{"formula": "a 5-layer stack of WSe2 in AbA BcB CbC BaB AcA stacking", "case": "sites lettered from the bottom, anions in capitals", "xc": "optB86b-vdW", "remark": "not checked against measurements", "in-plane lattice constant held at the single-layer value [Å]": 3.297, "interlayer E_bind (per interface) [meV/Å^2]": 24.98, "dipole potential step (upper vacuum relative to lower vacuum) [mV]": -152.4, "out-of-plane 2D polarization (positive upward) [pC/m]": -1.349}
{"formula": "CuAl", "sg": "C2/m", "case": "antisite copper on the aluminum sublattice (CuAl), site of multiplicity 2 and symmetry 2/m, cell with β = 125°", "xc": "RPBE + dilute-defect thermodynamics with r2SCAN vibrations", "remark": "not checked against measurements", "log10 ceq (per lattice site) at 400 °C, stoichiometric composition": -3.3, "base-10 logarithm of the equilibrium number of defects per lattice site at 400 °C in off-stoichiometric material with 0.2 at.% excess aluminum": -3.9, "base-10 logarithm of the equilibrium number of defects per lattice site at 400 °C in off-stoichiometric material with 0.2 at.% excess copper": -2.7}
{"formula": "the reaction AlHF* → AlH* + F* on Al/Ir-terminated IrAl(110)", "xc": "RPBE//rev-vdW-DF2", "remark": "this method puts whole depositions too far uphill; a bond is so stretched that an adsorbate may be little more than its pieces", "reaction energy with each species adsorbed separately [eV]": 1.59}
{"formula": "ZnInGaO4", "sg": "R3m", "case": "aluminum-on-gallium substitution (AlGa), ordered model, neutral, 1e20 defects/cm³, averaged over directions", "xc": "HSE06 (partly with r2SCAN force constants) + T-matrix and Boltzmann transport", "remark": "the same calculation in r2SCAN missed its lab check; the real, disordered material conducts heat much less well; probably a little high, from the phonon mesh", "lattice thermal conductivity reduction at 300 K [%]": 2.9, "extra thermal resistivity at T = 300 K [m K/kW]": 1.2}
{"formula": "wurtzite GaN", "sg": "P63mc", "case": "Na on Ga's site, net spin 2 μB at charge 0 and 1 μB at charge -1", "xc": "DD-r2SCAN", "remark": "such barriers missed their lab check, and real ones can be far lower", "electron capture barrier from Marcus theory (initial charge state 0) [eV]": 1.66, "Marcus-theory energy barrier to hole capture, initial charge -1 [eV]": 0.13}
{"formula": "TiN(100) (clean surface)", "case": "C atom (bonded to 2 C and N) of intact adsorbed aniline, coverage 0.86 per nm²", "xc": "RPBE ΔSCF on r2SCAN+rVV10 geometries", "remark": "not checked against measurements", "core-level C 1s binding-energy shift (relative to C bonded to N and 2 C in gaseous aniline, after adding the adsorbate-free surface's work function) [eV]": -2.53}
{"formula": "isolated system of one neutral aluminum atom and one neutral iodine atom", "case": "lowest electronic state found, relative to the separate atoms", "xc": "scalar-relativistic MP2", "remark": "not checked against measurements", "interatomic potential energy U(r) at r = 1.3 Å [eV]": 39.18, "interatomic potential energy U(r) at r = 1.4 Å [eV]": 26.48, "interatomic potential energy U(r) at r = 1.5 Å [eV]": 17.21, "interatomic potential energy U(r) at r = 1.6 Å [eV]": 10.49, "interatomic potential energy U(r) at r = 1.8 Å [eV]": 2.283, "interatomic potential energy U(r) at r = 2 Å [eV]": -1.668}
{"formula": "unmodified copper (111)", "case": "ordered monolayer of the alkyne C8H6 (R-C≡CH → RCC* + ½ H2, R = phenyl), 4.55 molecules per nm², 2 per cell", "xc": "BEEF-vdW on rev-vdW-DF2 geometries", "remark": "this kind of calculation missed its lab check; such changes were mostly too negative", "coating-induced work function change [eV]": -1.64}
{"formula": "the reaction cyclo[CH(SiH)CHCHCHCH]* → cyclo[CH(Si)CHCHCHCH]* + H* on Si-terminated NiSi2(111)", "xc": "rev-vdW-DF2", "remark": "not checked against measurements", "reaction energy with each species adsorbed separately [eV]": 0.13}
{"formula": "adsorbed MoF6 on the clean (001) surface of C54-TiSi2", "case": "coverage 0.64 per nm², reacted: split into MoF4 (on Si and Ti) and 2 × F (on Ti), 2 Mo-F bonds opened", "xc": "optB88-vdW", "remark": "not checked against measurements; the thin slab distorts; the surface is metastable, as it has a lower form; other products may be lower", "reaction energy for chemisorption from the gas, with reaction at the surface (negative = exothermic) [eV]": -6.96}
{"formula": "gaseous InCl3(PH3)", "case": "name: trichloro(phosphine)indium", "xc": "ωB97M-V//ωB97X-D3(BJ)", "remark": "not checked against measurements", "first vertical ionization energy [eV]": 11.01, "EA_v [eV]": 0.27, "adiabatic electron affinity for forming the anion as weakly bound fragments [eV]": 1.89, "vertical detachment energy of the anion (weakly bound fragments) [eV]": 3.58}
{"formula": "Si(001) 2×1 surface without co-adsorbates", "case": "reaction H* + H* → H2(g) (recombinative desorption) at facing atoms of two dimer rows (Si-H and Ge-H), 2.36 nm² cell", "xc": "r2SCAN+rVV10", "remark": "this method missed its lab check on barriers; a bare dimer is flat rather than buckled in some state; a spin crossing wasn't calculated; a state with two lone dangling bonds may have a lower, spin-polarized form; its electronic state is in doubt", "backward barrier from the adsorbed products [eV]": 0.42}
{"formula": "a-SiO2 (4.1 OH/nm²)", "case": "reaction O-H* + MoO2Cl2 → O-MoO2Cl* + HCl at a full inhibitor layer of dichlorodimethylsilane (bound by SiMe2Cl2 + H* → SiC2H6Cl* + HCl; 2.8 per nm²), less one molecule per cell,, 1.45 nm² cell, gas at 10 Pa", "xc": "transition-state theory on ωB97M-V//r2SCAN+rVV10", "remark": "not checked against measurements; one patch of a glass that a learned potential made; the slab has a lower form; with estimated vibrations", "Arrhenius activation energy Ea with the adsorbed state as initial state, T = 400 °C [eV]": 1.01, "log10(k/s⁻¹) from the adsorbed state at 400 °C": 5.7, "common logarithm of the rate coefficient for the reverse process (per second) at 400 °C": 8.5, "log10 of the reaction probability at 400 °C": -6.6}
{"formula": "La2O3 glass", "case": "reaction La-O + HF → La-F + H-O of one molecule with one La-O bond, at one 2.36 Å bond picked for a low transition state, with the attacked La bonded to 6 O, and the leaving O to 3 La at angles of 106° and 106° to the bond", "xc": "PBE0-D3(BJ) on r2SCAN+rVV10 geometries", "remark": "a learned potential made the glass; the molecule falls apart with no barrier; the attacked bond doesn't fully break", "theoretical zone-center band gap of the reacted supercell [eV]": 5.57}
{"formula": "monoclinic Ga2O3", "case": "tungsten-on-gallium substitution (WGa), charge +2, spin 1/2, on the Ga site with 6 O at a mean 2.00 Å, about Cs symmetry, nucleus: Ga with 4 O at 1.82 to 1.91 Å, 3.51 Å from the atom with the most spin, mean of 2 alike", "xc": "r2SCAN on HSE06 geometries", "remark": "the isotropic part lacks core polarization; in a test radical the isotropic part was over 25% off the all-electron value", "gallium-69 contact hyperfine constant [MHz]": 16.5, "anisotropic part (A∥ − a_iso)/2 of the ⁶⁹Ga hyperfine interaction [MHz]": 0.93}
{"formula": "reaction Mo((CH3)3CN)2(N(CH3)2)2* → Mo(CH3C(CH2)(CH3)N)((CH3)3CN)(N(CH3)2)2* + H* on Mo(321)", "xc": "harmonic transition-state theory on r2SCAN+rVV10//rev-vdW-DF2", "remark": "the same calculation in rev-vdW-DF2 missed its lab check on barriers", "base-10 logarithm of the forward reaction rate constant in s⁻¹ at 200 °C": 8.0, "base-10 logarithm of the forward reaction rate constant in s⁻¹ at 300 °C": 8.9, "base-10 logarithm of the forward reaction rate constant in s⁻¹ at 400 °C": 9.5, "log10 of the reverse rate constant in s⁻¹ at 300 °C, per site at unit coverages": -3.0, "log10 of the reaction probability per incident gas molecule at 300 °C": 0.0}